Formula  Space group  Method  Remark  Mean electron effective mass [m_e]
Ge₃In₂O₁₂Rb₂Si  #1  DFT-LDA  -  0.34
N₂SrTi  #122  r2SCAN meta-GGA  doubtful  1.68
Rb2PbBrI3  Immm  DFT (PBEsol)  -  0.19
BaO₃Pd  #194  WC  -  0.94
F₄In₂Sn  #139  r²SCAN+rVV10  -  0.27
Br₂Cl₄Fr₂LiSc  #139  r2SCAN meta-GGA  doubtful  2.93
InO₈ScW₂  #164  DFT (PBEsol)  -  1.18
N₄WZn₃  #121  r2SCAN meta-GGA  -  0.66
Ba₄SSe₇Si₂  #6  rev-vdW-DF2  doubtful  0.46
Pb2HgSSe2  P3m1  N12  -  0.12
BiO₆SbSr₂  #148  mBJ  -  0.47
CsCuS  #194  DFT (PBEsol)  doubtful: the gap is so narrow that the bands may be inverted  0.39